First-principles data

* an O vacancy in amorphous In-Sn oxide (In:Sn = 1:1): HSE06 (relaxed in HSE06) (remark: a learned potential made the glass; probably too shallow; leaves out levels buried in the valence band; some of its traps are shallow in r2SCAN, and may ionise in a larger cell) σ of the occupied KS defect level over sites, charge 0 0.28 eV
* O vacancy filled by one H in amorphous Al-Sn-Zn oxide, Al:Sn:Zn atomic ratio 1:2:4: r2SCAN (remark: a learned potential made the glass; not checked against measurements; leaves out levels buried in the valence band; some of its traps are shallow in r2SCAN, and may ionise in a larger cell) σ of the occupied KS defect level over sites, charge -1 0.19 eV
* O vacancy filled by one H in amorphous In-Al-Zn oxide, In:Al:Zn atomic ratio 3:1:2: r2SCAN (remark: a learned potential made the glass; not checked against measurements; leaves out levels buried in the valence band; some of its traps are shallow in r2SCAN, and may ionise in a larger cell) σ of the occupied KS defect level over sites, charge -1 0.21 eV
* interstitial hydrogen in amorphous indium–gallium–tin–zinc oxide, In:Ga:Sn:Zn = 2:1:1:2: r2SCAN (remark: a learned potential made the glass; not checked against measurements; leaves out levels buried in the valence band; some of its traps are shallow in r2SCAN, and may ionise in a larger cell) site standard deviation of the occupied KS defect level for hydroxyl plus two trapped electrons at charge -1 0.38 eV
* an O vacancy holding one H in amorphous In-Hf oxide (In:Hf = 5:1): r2SCAN (remark: a learned potential made the glass; not checked against measurements; leaves out levels buried in the valence band; some of its traps are shallow in r2SCAN, and may ionise in a larger cell) σ of the occupied KS defect level over sites, charge -1 0.34 eV
* interstitial hydrogen in amorphous indium magnesium zinc oxide (In:Mg:Zn = 3:1:2): DD-PBE0 (remark: a learned potential made the glass; not checked against measurements; leaves out levels buried in the valence band; some of its traps are shallow in r2SCAN, and may ionise in a larger cell) site standard deviation of the occupied KS defect level for hydroxyl plus two trapped electrons at charge -1 0.37 eV
* one H sitting in an O vacancy of amorphous Ga-Zn oxide having Ga:Zn = 5:1: HSE06 (relaxed in HSE06) (remark: a learned potential made the glass; not checked against measurements; leaves out levels buried in the valence band) σ of the occupied KS defect level over sites, charge -1 0.24 eV
* O-site vacancy in amorphous quaternary In–Ga–Mg–O, In:Ga:Mg = 1:1:1: HSE06 (remark: a learned potential made the glass; probably too shallow; leaves out levels buried in the valence band) σ of the occupied KS defect level over sites, charge 0 0.43 eV